First-principles data

At the VASP (PBEsol) level, BP containing 10^19 Be atoms/cm³, grown at 1100 °C and anion richness 0.5 (0 = anion-poor, 1 = anion-rich) shows a log₁₀(p/cm⁻³) of 18.87, a log₁₀ of the solute saturation concentration in cm⁻³ of 19.55 and a supersaturation Δμ of -0.233 eV.

At the r2SCAN level, KNaGdTaO$_{5}$ [P4/nmm] (remark: the magnetic order is undecided) shows a net magnetic moment μ of 0.8 μB per atom.

According to r2SCAN+rVV10, the ThB$_{2}$C(01$\bar{1}$2) surface [R$\bar{3}$m] has a surface energy γ of 1.9 J m-2.

According to r2SCAN+rVV10, KGaBr$_{4}$ (potassium tetrabromogallate) [P2$_{1}$2$_{1}$2$_{1}$] has a calculated minimum direct energy gap of 4.10 eV.

According to r2SCAN, α-molybdenum diboride has a net magnetic moment μ of 0.0 μB per atom.

At the r2SCAN level, the (112) surface plane of YNi$_{2}$B$_{2}$C (yttrium nickel borocarbide) [I4/mmm] (NSP calculation) shows a work function φ of 4.0 eV.

According to our DFT code (r2SCAN), GaSb, doped with 10^18.85 cm⁻³ Be, grown at 550 °C with anion share 0.5 (remark: in holes, at the solubility limit) has a log10 doping limit (cm⁻³) of 20.25.

According to r2SCAN, CaCu5-type LaCu$_{5}$ has a net magnetic moment μ of 0.0 μB per atom.

At the DFT code (r2SCAN) level, ZnTe containing 10^17.75 Li atoms/cm³, grown at 1000 °C and anion richness 0.2 (0 = anion-poor, 1 = anion-rich) shows a log₁₀(p/cm⁻³) of 18.14, a log10 of the number of compensating elementary charges per cm³ of 15.31, a log₁₀ of the solute saturation concentration in cm⁻³ of 20.57 and a supersaturation Δμ of -0.855 eV.

According to r2SCAN, Ba$_{2}$PdH [Fd$\bar{3}$m] has a mass density of 5.22 g/cm3, an energy relative to the most stable decomposition products of 92 meV per atom, a cohesive energy per atom of 3.09 eV/atom and an electronic density of states at the Fermi level N(E$_{F}$) of 0.66 per eV per atom.

According to r2SCAN, ThRh$_{2}$Si$_{2}$ [I4/mmm] has a cell volume per atom of 17 Å^3/atom.

According to r2SCAN+rVV10, K2ZnTe2 [Ibam] has a formation energy of -1.0 eV/atom.